Simulation summary

Crystal  Symmetry  Case  Method  Substitutional energy [eV]
antiperovskite Ca3SnO  Pm-3m  Se substituting for O, 1 in 7  r2SCAN  3.79